Formula	Symmetry	Case	Theory	Result
LaRuIrSi2	I-4m2	(001) surface, slab: large	r2SCAN	adsorption energy of H by r2SCAN -0.35 eV; adsorption energy of CO by r2SCAN -1.53 eV; adsorption energy of H less that of CO by r2SCAN 1.19 eV
BeGaAlGeN4	I-4	-	a fit to the RPA's screening (on r²SCAN's bands)	inverse range of the screening 1.44 Å⁻¹
SrRuIn4	Pmma	-	r2SCAN	shear modulus 29 GPa; Young's modulus 74 GPa
Mg24Zn4CrV3O32	I4/mmm	-	r²SCANh	density 4.30 g/cm³; energy above competing phases 72 meV/atom